{"compound": "W3O8", "space_group": "Cmmm, #65", "method": "r2SCAN meta-GGA", "remark": "the magnetic order is undecided", "highest magnetic moment on any atom [μ_B]": 0.42, "magnetization [T]": 0.10, "abs(P(EF)) [%]": 35, "min(E_non-FM) − EFM [meV per magnetic atom]": -1}
{"compound": "VCrC", "space_group": "P21212", "method": "DFT (PBEsol)", "magnetization M [Bohr magnetons per atom]": 0.00}
{"compound": "spinel In2ZnO4", "space_group": "Fd-3m, #227", "method": "an optimally tuned hybrid with spin-orbit coupling", "calculated VBM–CBM gap [eV]": 3.50}
{"compound": "AlCo4Fe3", "space_group": "P4/mmm, #123", "method": "r2SCAN meta-GGA", "magnetization M [Bohr magnetons per atom]": 1.87}
{"compound": "Fe4MgCa", "space_group": "F-43m, #216", "method": "r2SCAN meta-GGA", "density [g/cm^3]": 4.99, "E_compound − E_competing phases [meV atom⁻¹]": 287, "E_coh [eV atom⁻¹]": 3.49, "Fermi-level density of states [per eV per atom]": 0.78}
{"compound": "AlKTe2", "space_group": "I4/mcm, #140", "method": "r2SCAN+rVV10", "B0 [GPa]": 24}
{"compound": "Ir13Ni3", "space_group": "Amm2, #38", "method": "r2SCAN meta-GGA", "highest magnetic moment on any atom [μ_B]": 0.83, "magnetization [T]": 0.00, "abs(P(EF)) [%]": 0.00, "min(E_non-FM) − EFM [meV per magnetic atom]": -8}
{"compound": "ZnNiTh2Ge2", "space_group": "Pmm2, #25", "system": "(001) slab", "method": "r2SCAN meta-GGA", "E_surf [J m⁻²]": 1.33}
{"compound": "NiLiO2", "space_group": "C2/m, #12", "system": "(111) slab", "method": "r2SCAN meta-GGA", "E_surf [J m⁻²]": 0.62}
{"compound": "AgAlGeSe4", "space_group": "I-4", "method": "AFQMC on the volume (with the RPA's size correction)", "bulk modulus K calculated with AFQMC [GPa]": 39.9, "equilibrium volume V0 from auxiliary-field QMC [Å³/atom]": 24.66, "relative AFQMC correction to the equilibrium volume [%]": -3.1}
{"compound": "SnLi2Se3", "space_group": "Cc, #9", "method": "derived from DFT (r2SCAN)", "Eg (r2SCAN starting point of G0W0) [eV]": 1.67}
{"compound": "InMgSc", "space_group": "P6_3/mmc, #194", "system": "(10-10) slab", "method": "r2SCAN meta-GGA", "WF [eV]": 3.96}